Calculated properties

non-crystalline In₂O₃, In atom (with a share of the trapped electrons; neighbours O at 2.06, 2.13, 2.19 and 2.29 Å; nearest metal In at 2.93 Å; 2.93 Å from the defect) at interstitial H (charge -1; as a hydroxyl; nearest metals In at 2.4 Å, In at 2.6 Å, In at 2.6 Å, In at 2.9 Å and In at 2.9 Å); r2SCAN (remark: not checked against measurements; a learned potential made the glass; it may ionize in a larger cell; metals trap two of the electrons, and in HSE06 such forms are almost never as stable as charge +1; includes a lasting rearrangement of the glass; without the cell's charged background, about 0.2 eV higher per unit of positive charge; with the core hole its sign may differ); In 1s binding energy shift in the initial-state approximation, relative to the In mean in the pristine film 0.25 eV; initial-state chemical shift of the In 1s XPS binding energy from the same atom's defect-free value 0.35 eV
m-HfO₂, hafnium–oxygen divacancy (VHf–VO), on the O site with 3 Hf neighbours at a mean 2.08 Å, net spin 0 μB at charge -2 and 1 μB at charge -3, in a metastable form at charge -2; r²SCAN + one-dimensional multiphonon theory with HSE06 coupling (remark: such values missed their lab check badly, and real capture can be far faster); direct non-radiative multiphonon capture cross-section for electrons at 300 K, defect initially in charge state -2 2.4e-20 cm²
Ge-terminated Si(001)-(2×1), clean apart from the reaction site, with Ge as the top atomic layer, reaction AsH2* → AsH* + H* (decomposition of an adsorbed fragment; the group's H moves to a surface Ge atom that is two bonds from its site, and its As atom bonds to a surface Ge atom that is two bonds from its site) at the two atoms of one dimer (Ge-AsH2 and Ge-H), 2.36 nm² cell; r²SCAN+rVV10 (remark: a bare dimer is flat rather than buckled in some state; a state with two lone dangling bonds may have a lower, spin-polarized form); new H-Ge bond length in the product 1.53 Å; new As-Ge bond length in the product 2.56 Å
aqueous-phase scission of the Si-N linkage of the cluster Si(NHSiH₃)(NH₂)₂-NHSiH₃ (model for Si3N4) by HO₂⁻, keeping the anion's O-O bond unbroken, 3 further explicit waters, etchant at 1 mol/L, associative path; r²SCAN-D4/SMD//B3LYP-D4 (remark: this method missed its lab check; the change with temperature is unreliable; ωB97M-V's Si-N barriers are far below those from measured etch rates); base-10 logarithm of the per-bond Eyring rate in s⁻¹ at 80 °C and an etchant concentration of 1 mol L⁻¹ 5.1
α-cristobalite SiO₂(101) with a single-silanol density of 4.9 nm⁻², band of the symmetric C-H stretch of CH3 bonded to Si (2 modes per cell) at the reacting site after the step O-H* + SiMe3(NC4H8) → O-SiMe2(NC4H8)* + CH4, 1.6 nm² cell; rev-vdW-DF2 (remark: not checked against measurements; the product may have lower forms); surface-normal component of the infrared intensity per cell 3.2 km/mol
rhombohedral AlLaO₃ (R3̄c), lanthanum vacancy (VLa), net spin 1 μB at charge -2 and 0 μB at charge -3; DD-r²SCAN; E(-2/-3) - E_VBM 1.26 eV; E_CBM - E(-2/-3) 4.99 eV
gaseous SnF2Cl, name: chlorodifluorotin; G0W0@ωB97X-D3(BJ)//ωB97X-D3(BJ) (remark: not checked against measurements); binding energy of occupied level 1 counted down from the HOMO, degenerate levels counted once 10.8 eV; binding energy of occupied level 2 counted down from the HOMO, degenerate levels counted once 12.7 eV; binding energy of occupied level 3 counted down from the HOMO, degenerate levels counted once 13.9 eV; binding energy of occupied level 4 counted down from the HOMO, degenerate levels counted once 14.4 eV; binding energy of occupied level 5 counted down from the HOMO, degenerate levels counted once 14.7 eV; binding energy of occupied level 6 counted down from the HOMO, degenerate levels counted once 15.0 eV
amorphous Ga2O3, O atom (bonded to 3 Ga; 2.73 Å from the defect) at an O vacancy holding one H (charge -1; as H on metal; the missing O was bonded to 3 Ga; nearest metals Ga at 1.9 Å, Ga at 1.9 Å, Ga at 2.0 Å, Ga at 2.6 Å and Ga at 3.2 Å); LAK on r²SCAN geometries (remark: such values missed their lab check; a learned potential made the glass; metals trap two of the electrons); ¹⁷O quadrupole coupling constant (C_Q) 4.72 MHz
TaC (Fm-3m), interstitial P, most stable site, P takes a site of C and pushes that atom out, P next to 1 C, host C displaced off the lattice sites, P taken from PH3 with release of H2; r2SCAN (remark: not checked against measurements; the small cell strains the interstitial, raising its energy); solution energy E_sol excluding zero-point energy 7.17 eV; zero-point-corrected energy of solution ΔE_sol 7.01 eV
Si (Fd3̄m), Cr substituting for Si at the 30° Shockley partial, Burgers vector 1/6⟨112⟩, line along ⟨110⟩, glide plane (111), core structure: glide set, with its core atoms paired along the line, one defect per 15.4 Å of line; dielectric-dependent r²SCAN hybrid on r²SCAN geometries (remark: the same calculation in r2SCAN missed its lab check); defect–dislocation interaction energy at E_F = E_g/2 above the VBM, attraction counted as positive, charge -1 at the core and 0 in bulk 0.59 eV
amorphous In-Zn oxide (In:Zn = 2:1), O atom (of a hydroxyl; neighbours Zn at 2.04 Å (which has 4 O), In at 2.21 Å (6 O), In at 2.27 Å (5 O); H at 0.981 Å; 0.98 Å from the defect) at interstitial H (charge +1; as a hydroxyl; nearest metals Zn at 2.4 Å, Zn at 2.5 Å, In at 2.6 Å, In at 2.7 Å and In at 2.9 Å); r²SCAN with a full core hole (remark: such values missed their lab check; a learned potential made the glass); ΔE_onset (O K-edge XAS, relative to the same atom without the defect) 2.32 eV; O K-edge XAS centroid shift vs. the same atom in the defect-free structure 0.97 eV
amorphous gallium-zinc oxide (2:1 Ga:Zn), O atom (bonded to 2 Ga and 1 Zn; 3.45 Å from the defect) at an O vacancy (charge 0; the missing O was bonded to 2 Ga and 1 Zn; nearest metals Ga at 1.4 Å, Zn at 1.7 Å, Ga at 1.8 Å, Zn at 3.3 Å and Ga at 3.5 Å); LAK on r²SCAN geometries (remark: such values missed their lab check; a learned potential made the glass); ¹⁷O quadrupole coupling constant (C_Q) 5.06 MHz
gaseous LaCl3(py), name: trichloro(pyridine)lanthanum; ωB97M-V//ωB97X-D3(BJ); proportion of Cl 3p character in the vertically ionised molecular orbital 96 %; RMS radius of the vertically ionized orbital 2.7 Å
monoclinic ZrO₂, substitutional carbon on the oxygen site neighboring substitutional gallium on the zirconium site (CO–GaZr), charge 0, spin 1/2, on the O site with 3 Zr at a mean 2.09 Å, about C1 symmetry, nucleus: Zr with 7 O at 2.04 to 2.35 Å, 3.32 Å from the atom with the most spin; HSE06 (remark: this charge is never the stable one; the isotropic part is numerically unsure by about 3 MHz; the isotropic part lacks core polarization); a_iso(⁹¹Zr) -8.32 MHz
amorphous 1:3:2 indium-gallium-zinc oxide, Ga atom (neighbours O at 1.84, 1.87, 1.89 and 2.09 Å; H at 1.77 Å; nearest metal Zn at 2.93 Å; 1.77 Å from the defect) at interstitial H (charge -1; as H on metal; nearest metals Ga at 1.8 Å, In at 1.9 Å, Ga at 3.1 Å, Ga at 3.3 Å and Ga at 3.3 Å); r²SCAN ΔSCF (remark: not checked against measurements; a learned potential made the glass; usually not the lowest form at this charge; includes a lasting rearrangement of the glass; without the cell's charged background, about 0.2 eV higher per unit of positive charge); core-electron binding energy shift ΔCEBE of Ga 2p from the Ga mean in the defect-free film 0.02 eV
reactant complex of the gas-phase reaction Ru(cyclo[CHCHCHCHN])(EtCp) + SiH(OSiH3)3 → RuH(cyclo[CHCHCHCHN]) + Si(OSiH3)3(cyclo[C(CH2CH3)CHCHCHCH]), singlet; second reactant: a molecular model of a hydride; surface modeled: silica; PBE0-D3(BJ)//ωB97X-D3(BJ) (remark: not checked against measurements); enthalpy change from the free reactants at 298 K -34.7 kJ mol⁻¹
adsorbed palladium cluster of 6 atoms on single-layer MoTe₂, lowest form found, unreacted with the surface; HSE06+D3(BJ)//r²SCAN+rVV10 (remark: the same calculation in r2SCAN+rVV10 missed its lab check); energy gain per atom on clustering of isolated adatoms (positive if clustering is favourable) 0.11 eV; mean adsorption energy per atom relative to free atoms (positive = exothermic) 2.75 eV
(1̄11) surface of β-ZrF₄, reaction Zr* + 4 F* + 4 SiH4(g) → Zr vacancy + ZrH4(g) + 4 SiH3F(g) at a top Zr atom (originally bonded to 6 F), 1.80 nm² cell; ωB97M-V//r²SCAN+rVV10 (remark: r2SCAN+rVV10 missed its lab check on which materials etch); overall reaction energy per removed atom 7.51 eV
diffusion of the Si self-interstitial along the coincidence interface of tetragonal MoSi2(110) with Ru(0001), matched at 7:19 surface cells, rotated by 4.2°, Ru strained by 1.6% and 1.3%; r2SCAN (remark: this method missed its lab check; an idealized interface; metastable, as the host can rebuild around the defect; the defect probably lies lower away from the interface); migration barrier in the easiest direction minus the bulk's, plus the segregation energy -2.19 eV
TiN (Fm3̄m), vacancy-mediated migration of scandium, on Ti's site, paired with a vacancy of Ti; r2SCAN (remark: not checked against measurements; activation energies built on it missed their lab check); migration energy for three-dimensional diffusion 3.93 eV; highest transition-state energy among the impurity hops, referenced to the ground-state impurity–vacancy complex 3.93 eV
hydroxylated (001) surface of anatase TiO₂ with 4.7 terminal OH groups per nm², surface O atom (bonded to O and 3 Ti; 1.8 Å below the adsorbate-free surface's top heavy atom) beside reacted F2 (split into 2 × F (on Ti)), coverage 0.78 per nm²; r²SCAN on r²SCAN+rVV10 geometries (remark: the real surface's full reconstruction is left out; other products may be lower); ground-state Bader charge of O -0.62 e
gas-phase NbHCl₄···BH₃ adduct formed prior to ligand exchange to NbH₂Cl₃ and BH₂Cl, singlet; ωB97X-D3(BJ); MBO(H–B) for the additional bond between reactants 1 and 2 0.64; total Hirshfeld charge of the reactant 1 fragment 0.11 e
the reaction Ni(iPr-amd)2* → Ni(iPr-amd)* + iPr-amd* on Al-terminated Ni2Al3(10-11), iPr-amd: N,N'-diisopropylacetamidinate; optB88-vdW//rev-vdW-DF2 (remark: the same calculation in rev-vdW-DF2 missed its lab check); E_TS − E_IS, with the adsorbed reactant as initial state 0.56 eV; E_TS relative to the gas-phase reactant -4.84 eV
amorphous gallium-zinc oxide (5:1 Ga:Zn), O atom (bonded to 2 Ga and 1 Zn; 2.38 Å from the defect) at an O vacancy holding two H (charge +2; as one H on metal and a hydroxyl; the missing O was bonded to 3 Ga; nearest metals Ga at 1.8 Å, Ga at 2.0 Å, Ga at 2.2 Å, Ga at 3.1 Å and Zn at 3.6 Å); LAK on r²SCAN geometries (remark: such values missed their lab check; a learned potential made the glass); ¹⁷O quadrupole coupling constant (C_Q) 5.01 MHz
perovskite BaZrO3 with 1 Sc for Zr and 1 Ta for Zr in 8 formula units, lowest arrangement found, stress-free, space group P4/mmm, pseudocubic axes a ≤ b ≤ c; PBEsol on r²SCAN+rVV10 geometries (remark: this method missed its lab check; its symmetry isn't settled); ion-clamped dielectric constant in the a direction 4.96; relative permittivity at optical frequencies for E ∥ b 4.96; ε^∞_cc 4.95
Si3N4 on the polar faces of GaN, N atom (bonded to 3 Si at 1.66 to 1.73 Å; 2.3 Å from the defect's centre; 3.9 Å into the amorphous Si3N4 from the interface at the N face (000-1) of GaN) at an N vacancy (charge -1; 4.0 Å into the amorphous Si3N4 from the interface at the N face (000-1) of GaN) in a stack; HSE06 ΔSCF (remark: atoms' shifts narrowly missed their lab check; one small model of the interface; a bond of the stack has broken); XPS binding-energy shift of N 1s from the same atom's defect-free value -0.56 eV
glassy GeSe₂, reaction Se-Se + HBr → Se-Br + H-Se of one molecule with one Se-Se bond, at one 2.34 Å bond picked as typical, with the attacked Se bonded to 1 Se and 1 Ge, and the leaving Se to 1 Se and 1 Ge at an angle of 102° to the bond; r²SCAN+rVV10 (remark: not checked against measurements; a learned potential made the glass); ΔE(free molecule + empty glass → pre-reaction complex) -0.47 eV
atomic H coadsorbed with 7.2 preadsorbed CH₃ per nm² on Mo(321), 1.11 nm² cell; r²SCAN+rVV10//rev-vdW-DF2 (remark: the same calculation in rev-vdW-DF2 missed its lab check on clean surfaces; the search may have missed a lower arrangement of the layer); ΔE_f (vs. H₂(g)) -0.84 eV; E_ads − E_ads(clean surface), positive if weaker 0.06 eV
rutile SnO2 (P42/mnm), Tc on Sn's site, charge +2, spin 1/2, about D2h symmetry, nucleus: Tc with 6 O at 1.89 to 1.93 Å, part of the defect and with the most spin; DD-PBE0 on HSE06 geometries (remark: transition-metal guests' couplings missed their lab check; the orbital term is left out, and may be large); A_iso(⁹⁹Tc) -294 MHz; ⁹⁹Tc dipolar hyperfine constant b (A∥ = a + 2b) -136 MHz
clean InAs(110) surface, Hf atom (in Cl3Hf; bonded to 3 Cl, and to As of the surface) of the adsorbed product of the step HfCl4 → HfCl3* + Cl*, coverage 0.64 per nm²; r²SCAN ΔSCF on r²SCAN+rVV10 geometries (remark: not checked against measurements; the product may have lower forms; less sure, as electrons probably drifted into a level that the hole pulls down; less sure for a transition metal in a compound); Hf 4f7/2 chemical shift referenced to the hafnium atom bonded to 4 Cl in the free HfCl₄ molecule -2.37 eV; screening contribution to the Hf 4f7/2 binding energy shift with respect to Hf bound to 4 Cl atoms in gaseous HfCl₄ -2.36 eV
amorphous In-Zn oxide (In:Zn = 1:2), O atom (bonded to 2 In and 3 Zn at 2.07 to 2.31 Å), defect-free, quenched sample 4; HSE06 on r²SCAN geometries (remark: such values missed their lab check; a learned potential made the glass); ¹⁷O quadrupole coupling constant (C_Q) 2.70 MHz
β-phase Si₃N₄ (0001) surface with areal densities of 6.0 NH₂/nm² and 6.0 NH/nm², band of the antisymmetric N-H stretch of hydrogen-bonded NH2 bonded to Ru and Si (one mode per cell) at the reacting site after the step Ru(dmbd)(CO)3 → Ru(dmbd)(CO)2* + CO (dmbd = 2,3-dimethylbutadiene), 1.5 nm² cell; rev-vdW-DF2 (remark: not checked against measurements; the product may have lower forms); surface-normal component of the infrared intensity per cell 0.2 km/mol